Computed values

compound	symmetry	theory	remark	result
Pb3 S1 Se2	P2₁/m	PET-OMAD-S (machine-learned potential)	-	lowest zone-center optical phonon frequency (negative if imaginary) 29.91 cm^-1
F6 Li2 Te1	P-31m	PET-MAD-S 1.6 (machine-learned potential)	-	lowest zone-center optical phonon frequency (negative if imaginary) -43.64 cm^-1
MnAuCuAl	F-43m	GGA-PBEsol	-	lowest zone-center optical phonon frequency (negative if imaginary) 112.9 cm^-1
Ca2 Ge3 Pd6	P-62m	PET-OMAD-S (machine-learned potential)	-	lowest zone-center optical phonon frequency (negative if imaginary) 84.14 cm^-1
Mg2 Pb2 Se3 Te1	P1	GGA-PBEsol	doubtful: it relaxed to a cell whose proportions differ from the given one's by over 8%	lowest zone-center optical phonon frequency (negative if imaginary) 48.18 cm^-1
Fe1 Ir2 Rh1	Pmm2	MACE-MPA-0 (machine-learned potential)	not the ground state	lowest zone-center optical phonon frequency (negative if imaginary) 117.4 cm^-1
Pt5NiCu4	P4/mmm	GGA-PBEsol	-	lowest zone-center optical phonon frequency (negative if imaginary) 43.29 cm^-1
Ir1 Ni1 Sb2 Sr1	P4/nmm	GGA-PBEsol	-	lowest zone-center optical phonon frequency (negative if imaginary) -38.38 cm^-1
Ag1 Ti1 Zr1	I4mm	PET-OMat-S (machine-learned potential)	-	lowest zone-center optical phonon frequency (negative if imaginary) 114.5 cm^-1
CaAu2In	P63/mmc	GGA-PBEsol	-	lowest zone-center optical phonon frequency (negative if imaginary) 48.39 cm^-1
Al1 Ga1 S1 Se2	Cc	GGA-PBEsol	-	lowest zone-center optical phonon frequency (negative if imaginary) 62.10 cm^-1
Y1 Zn2 Zr1	Fm-3m	PET-MAD-S 1.6 (machine-learned potential)	-	lowest zone-center optical phonon frequency (negative if imaginary) 123.8 cm^-1
Ac1 Cs1 S2	R3m	GGA-PBEsol	-	lowest zone-center optical phonon frequency (negative if imaginary) 46.43 cm^-1
Sc2 Zn2 Zr3	R3m	SevenNet-l3i5 (machine-learned potential)	-	lowest zone-center optical phonon frequency (negative if imaginary) 47.84 cm^-1
Au1 Mo1 Ti2	P4/mmm	MACE-MPA-0 (machine-learned potential)	-	lowest zone-center optical phonon frequency (negative if imaginary) 107.9 cm^-1
Au2 Co1 Zn5	I4/mmm	GGA-PBEsol	-	lowest zone-center optical phonon frequency (negative if imaginary) 60.50 cm^-1
Y2Sc3	I4/mmm	PET-OMAD-S (machine-learned potential)	-	lowest zone-center optical phonon frequency (negative if imaginary) 80.48 cm^-1
Br6 Li2 Mn1 Tl1	P-1	PET-OMat-S (machine-learned potential)	-	lowest zone-center optical phonon frequency (negative if imaginary) 25.56 cm^-1
Ca1 Ni5 Sc4	P4/mmm	MACE-MPA-0 (machine-learned potential)	-	lowest zone-center optical phonon frequency (negative if imaginary) 47.08 cm^-1
Al3 V5	I-4m2	PET-OMAD-S (machine-learned potential)	-	lowest zone-center optical phonon frequency (negative if imaginary) 158.3 cm^-1
Cu1 Ge2 La1 Ni1	I-4m2	PET-OMat-S (machine-learned potential)	-	lowest zone-center optical phonon frequency (negative if imaginary) 58.01 cm^-1
Cu2 Ni1 Rh1	I-4m2	GGA-PBEsol	-	lowest zone-center optical phonon frequency (negative if imaginary) 164.9 cm^-1
Fe2 Mn1 Ni3	C2/m	MEAM (force field)	-	lowest zone-center optical phonon frequency (negative if imaginary) 130.5 cm^-1
Fe1 Pt4	I4/m	SevenNet-l3i5 (machine-learned potential)	-	lowest zone-center optical phonon frequency (negative if imaginary) 58.09 cm^-1
AuCu4	I4/m	PET-OMat-S (machine-learned potential)	-	lowest zone-center optical phonon frequency (negative if imaginary) 112.3 cm^-1
Al4 Co1 Cu3	P4/mmm	GGA-PBEsol	-	lowest zone-center optical phonon frequency (negative if imaginary) 97.94 cm^-1
Cd3 Hg2 Se2 Te3	Cm	Stillinger-Weber (force field)	-	lowest zone-center optical phonon frequency (negative if imaginary) 52.00 cm^-1
Cu1 Rh3 Sc4	P4/mmm	SevenNet-l3i5 (machine-learned potential)	-	lowest zone-center optical phonon frequency (negative if imaginary) 55.03 cm^-1
O6 Po1 Pt1 Sr1	P312	GGA-PBEsol	-	lowest zone-center optical phonon frequency (negative if imaginary) 104.7 cm^-1
Au2 Br1 Cs3	P4/mmm	GGA-PBEsol	-	lowest zone-center optical phonon frequency (negative if imaginary) 29.31 cm^-1; relative permittivity ε_r (electronic contribution, averaged over directions) 4.694; mean long-wavelength refractive index 2.167; optical birefringence (extraordinary minus ordinary) -0.063
Cs2NaScH6	Fm-3m	GGA-PBEsol	-	lowest zone-center optical phonon frequency (negative if imaginary) 69.94 cm^-1
Ir1 Sc5 Zn4	P4/mmm	MACE-MPA-0 (machine-learned potential)	-	lowest zone-center optical phonon frequency (negative if imaginary) 57.67 cm^-1